Computed values

Within SevenNet-l3i5 (machine-learned potential), TiSi2C2Sn (P3m1) is found to have an elastic stiffness coefficient c11 of 183.7 GPa, an elastic stiffness coefficient c12 of 116.5 GPa, an elastic stiffness coefficient c13 of 52.22 GPa, an elastic stiffness coefficient c33 of 226.4 GPa and an elastic stiffness coefficient c44 of -179.3 GPa.
Within rev-vdW-DF2, GeReSe4 (P3m1) (at 0.5 GPa) is found to have a D(E) averaged from about 0.2 eV below to about 0.2 eV above E_F of 0.628 states/eV per atom, a spin polarisation near the Fermi level of 55.06 % and a maximum local spin moment of 0.682 μB.
tetragonal HfO2 was studied in PBE, where its lowest zone-center optical phonon frequency (negative if imaginary) equals 54.64 cm-1.
tetragonal YGaN2 (P4/mmm, tetragonal) (at 3 GPa) was studied in LDA, where its elastic stiffness coefficient c44 equals 108.1 GPa.
monoclinic Li4TiCO6 (C2, monoclinic) ((001) biaxial strain, ε_∥ = -3%, ε_⊥ = 0) was studied in PBEsol, where its theoretical bandgap equals 4.27 eV.
A sheet of CoCrCl6 (+4% uniaxial strain along a shortest lattice vector, other dimensions held) was studied in LDA, where its net magnetic moment μ equals 0.38 μB/atom.
rhombohedral YLuO3 (R32, rhombohedral) was studied in r2SCAN, where its electron effective mass equals 0.45 m₀.
WMo3S8 (Imm2) (+1.2% biaxial strain in the (010) plane) was studied in PBE+D3(BJ) (remark: doubtful), where its electron effective mass equals 0.63 m₀.
A 2D sheet of GeCrTe3 was studied in PBEsol, where its ionization energy equals 4.87 eV.
orthorhombic Ba4La2Fe7O15 (Cmmm, orthorhombic) was studied in PBE+U, where its maximum local spin moment equals 4.090 μB.
Within PBE, orthorhombic BaPbZr2O6 (Pmm2, orthorhombic) is found to have a longest Pb bond length in the first coordination shell of 2.558 Å.
cubic LiC (Fm-3m, cubic) was studied in PBEsol, where its ρ equals 1.694 g/cm^3, its average nearest-neighbor distance equals 2.102 Å, its unit cell dimension a equals 4.204 Å and its minimum Li–neighbor distance d_min equals 2.102 Å. In experiments on LiC (orthorhombic, Immm), the density is 1.3 g/cm³.